DFT results

Within HSE06, Ti on Mg's site in MgO (Fm-3m) (in its lowest form at each charge) (remark: the supercell may bias an open shell's anisotropy; not checked against measurements) is found to have a minimum dE_f/dε over defect orientations for biaxial tensile strain in the (001) plane, q = +1, EF at the VBM of -49 meV/%, a largest (most positive) strain derivative of the formation energy among defect orientations, (001) biaxial tension, charge state +1, Fermi level at the valence band maximum of -19 meV/%, a strain derivative of the defect formation energy for uniaxial stress along [110] (tensile strain positive), charge state +1, EF at the VBM, minimum over defect orientations of -23 meV/% and a max ∂E_form/∂ε for [110] uniaxial stress, tension positive, maximum taken over orientations, charge state q = +1, εF = VBM of -9 meV/%.